Calculated properties

## MoTe2, sheet
DFT-HSE06 results
ionization potential (IP): 5.23 eV

## AlPtMo6 (Pm-3, no. 200), (110) in-plane biaxial strain of +1.6%
PET-OMat-S (machine-learned potential) results
strain energy: 7.291 meV atom⁻¹
mean in-plane normal stress in the tension-positive convention: 4.693 GPa

## tetragonal gamma-AlLiO2, (001) in-plane biaxial strain of +0.8%
DFT-PBEsol results
lattice strain Δd/d_0 of the (001) planes: -0.648 %

## Cr4Zn3Fe5O16 (C222, no. 21)
PBE+U results
average volume per atom: 11.1 Å³/atom

## Sn4S5Se3 (Cm, no. 8), -1.6% axial strain in the [100] direction
MACE-MPA-0 (machine-learned potential) results
strain energy: 1.143 meV atom⁻¹
tension-positive uniaxial stress: -0.907 GPa

## L12 Co3Nb, (001) in-plane biaxial strain of -3%
DFT-PBEsol results
density of states within about 0.2 eV of the Fermi energy: 0.960 states/eV per atom
⟨v_F⟩: 2.717 10⁵ m/s
strain energy: 29.18 meV atom⁻¹
mean in-plane normal stress in the tension-positive convention: -14.01 GPa

## ZrO2 (P3_121, no. 152)
DFT (LDA) results
remark: doubtful: it includes the strain energy of another functional's geometry
heat of formation: -3.35 eV/atom
lab value: ZrO2 (monoclinic, P21/c): formation enthalpy = -1094.8 kJ/mol (298 K)

## PbTiO2S (P4mm)
AM05 results
heat of formation: -1.90 eV/atom